First-principles data

vdW-DF3-opt1 gives a neutral Ga-on-Al antisite (site 3 of 3) in In2Ga2Al3As7 (Cm) (56-atom cell, from the pure elements) (remark: doubtful: it includes the strain energy of another functional's geometry) a formation energy of 0.42 eV.
DFT-PBEsol predicts that ordered Zn0.5Cd0.5GePAs (C2) has a ΔHf of -0.11 eV/atom.
PBEsol+DMFT predicts that F6NaRb2Ru (Fm-3m) has a largest long-lived d-shell local moment in the paramagnetic state of 0.959 μB and an instantaneous d-shell moment (maximum over sites) of 1.226 μB.
DFT-r2SCAN predicts that Bi_{P} in Co2P2Y (P-3m1) (substituted fraction x = 1/12) has a substitution energy E_sub of 3.23 eV.
DFT-PBEsol gives the (100) surface of BaFe2Se4 (I4/m) (7.7 Å film) (remark: doubtful: the cells may be in different spin or electronic states, so their differences needn't come from the stated change) a work function φ of 4.46 eV.
SG4 predicts that Hf substituting for Rh in CsCl-type RhIn (Pm-3m) (1 in 16) has a DOS within ~0.4 eV of EF of 0.535 states/eV per atom.
DFT-r2SCAN gives the (11-20) surface of Pd3Ni4 (R3m) (5.2 Å film) a DOS within ~0.2 eV of EF of 0.668 states/eV per atom, an electron spin polarization in an energy window around EF of -55.01 % and a highest spin magnetic moment among all atomic sites of 1.255 μB.
DFT-HSE06 predicts that a (1 0 1)-oriented surface of La3N6W2 (I4/mmm) (11.7-Å-thick slab) (remark: doubtful: it includes the strain energy of another functional's geometry) has a γ_surf of 1.24 J m-2.
DFT-PBEsol predicts that Vac_{Al}^× in ordered Ga0.75Al0.25P (P-1) (32-site supercell) (remark: doubtful: the moment doesn't fit the electron count, so bands are partly filled on this k-mesh) has a total magnetization of the cell of 0.556 μB and a highest spin magnetic moment among all atomic sites of 0.080 μB.
DFT-r2SCAN gives a (10-10)-oriented surface of O2Si (R32) (4.6-Å-thick slab) an ionization energy of 7.40 eV. When O2Si (amorphous) is measured, the ionisation energy is 9.4 eV.
SevenNet-l3i5 (machine-learned potential) gives ordered Cd0.25Zn0.75O (I-42m) a lowest optical phonon frequency at Γ (imaginary shown as negative) of 103.8 cm-1.
GW (G0W0 from r2SCAN) predicts that N_{O} (4-fold site) in As2Ni2O8Sr (R-3) (substituted fraction x = 1/32) has a calculated widest band gap in the vicinity of the Fermi level of 2.973 eV and a calculated electronic gap between occupied and empty levels of 2.973 eV.
DFT-PBEsol predicts that Vac_{Sb}^× in BrSbSr2 (R-3m) (28-atom simulation cell, with respect to the elemental phases) (remark: doubtful) has a formation energy of 3.06 eV.
GAM predicts that a (1 1 0)-oriented surface of ordered Hf0.5Ti0.5Se2 (Imma) (5.2-Å-thick slab) has an ionization energy of 5.43 eV.
DFT-PBEsol gives a (11-20)-oriented surface of ordered Mg0.25Cd0.5Zn0.25Se (P3m1) (6.3-Å-thick slab) a γ_surf of 0.36 J m-2.
MS-PBEl predicts that Ge2NiPd3Si2Ti2 (C2) has a calculated band gap of 0.00 eV.
HSE06+D3 gives Cl2Sc2SeTe (C2/c) a density ρ of 3.739 g cm⁻³, an average nearest-neighbor distance of 2.605 angstrom, a length of lattice vector a of 7.618 angstrom, a b-axis length of 15.36 angstrom, a c-axis lattice parameter of 6.748 angstrom and a β angle of the conventional unit cell of 124.2 deg.
DFT-r2SCAN predicts that a (1 1 0)-oriented surface of AuHfIn (I4/mmm) (9.5-Å-thick slab) has a γ_surf of 1.18 J m-2.
DFT-HSE06 gives a (0 0 1)-oriented surface of BrO4Tl (Pnma) (3.8-Å-thick slab) an ionization energy of 8.50 eV.
DFT-r2SCAN gives Fe2IrPt3Rh3 (Cm) (remark: not the ground state) a net spin moment of 1.03 Bohr magnetons per atom.
r2SCAN+rVV10 gives Sn_{Pt}^× in NiPtScSn (F-43m) (32-atom simulation cell, with respect to the elemental phases) (remark: doubtful: it includes the strain energy of another functional's geometry) a formation energy of 2.57 eV.
DFT-r2SCAN predicts that Sn_{Fe} in Rh2O3(II)-type Fe2O3 (substituted fraction x = 1/16) (remark: doubtful: two programs disagree under PBEsol) has a substitution energy E_sub of 0.16 eV.
DSH predicts that Hg_{Zn}^× in ordered Cd0.25Hg0.25Zn0.5S (P-42m) (32-site supercell) has a calculated widest band gap in the vicinity of the Fermi level of 2.154 eV and a calculated electronic gap between occupied and empty levels of 2.154 eV.
DFT-PBEsol gives Co4Rh3Ti (Pmm2) a DOS within ~0.4 eV of EF of 1.190 states/eV per atom, an electron spin polarization in an energy window around EF of -9.37 % and a highest spin magnetic moment among all atomic sites of 1.720 μB.
DFT-r2SCAN predicts that Hg_{Ga} in GaNi3Zn3 (R-3m) (substituted fraction x = 1/4) has a DOS within ~0.4 eV of EF of 0.426 states/eV per atom.
PET-OMat-S (machine-learned potential) gives Al6Cu7 (R-3m) a volume of 13.6 Å3/atom.
vdW-DF2 gives Vac_{Mo}^× in CMo2 (Pnnm) (24-site supercell) (remark: doubtful: the average over energy may be far from the value at the Fermi level itself, and can even change the other way) a DOS within ~0.4 eV of EF of 0.597 states/eV per atom.
DFT (LDA) gives Pd2Ge2SeS (P21) a calculated band gap of 0.00 eV.
DFT-HSE06 predicts that a (1 1 0)-oriented surface of Al4V5 (I4/mmm) (18.4-Å-thick slab) (remark: doubtful: it includes the strain energy of another functional's geometry) has a γ_surf of 1.94 J m-2.
DFT-HSE06 gives Pd2Al (Pnma) a DOS within ~0.4 eV of EF of 0.284 states/eV per atom.
DFT-HSE06 predicts that a (11-20)-oriented surface of BiIn (P63mc) (7.1-Å-thick slab) has a calculated band gap of 0.92 eV.
DFT (LDA) predicts that Zn substituting for As in Ba2Au2SnAs (P-6m2) (1 in 4) (remark: doubtful: it includes the strain energy of another functional's geometry) has a substitution energy E_sub of 1.40 eV.